1. cubic BaFeO3: r²SCAN gain of a spin spiral over the lowest collinear order 0.0 meV per magnetic atom, twist of the spin spiral 0 ° per nm, angle from collinear of the spiral's nearest spins that turn 0.00 °